Simulation summary

compound	symmetry	method	result
LaSnO	P4/nmm	r²SCAN	mean Bader charge (La) 1.94 e; mean Bader charge (Sn) -0.58 e; mean Bader charge (O) -1.36 e
Li$_{7}$PuO$_{6}$	R3	r²SCAN+U	mean Bader charge (Li) 0.88 e; mean Bader charge (Pu) 2.51 e; mean Bader charge (O) -1.45 e